First-principles data

With r2SCAN, we obtain for a Zn atom (bonded to 5 O; 3.27 Å from the defect) at an O vacancy (charge 0; the missing O was bonded to 1 In, 1 Ga and 1 Zn; nearest metals In at 1.7 Å, Zn at 2.0 Å, Ga at 2.1 Å, Zn at 2.8 Å and Ga at 3.1 Å) in a-InGaZnO₄ (cooling rate 3 K/ps) (remark: not checked against measurements; a learned potential made the glass; it may ionize in a larger cell; with the core hole its sign may differ) an initial-state Zn 1s binding energy relative to the average for zinc in the defect-free film of -0.01 eV and a change in the atom's initial-state Zn 1s binding energy on introducing the defect of 0.09 eV.